Q: What does DFT-r2SCAN give for monoclinic AlSi2Sr2 (C2/m)?
A: The G is 32.9 GPa, the elastic modulus is 79.7 GPa, the lateral contraction ratio ν is 0.21, the crystallographic density Dx is 3.27 g/cm^3, the inverse volume compressibility is 44.0 GPa and the A^U is 0.49.